a Σ19(331) boundary in copper with sulfur replacing the host atom at the spacious site was studied in LDA (VASP, on a learned potential's structure, mesh ang: 32), where its mean segregation energy ΔE<sub>seg</sub> per point defect equals -0.53 eV.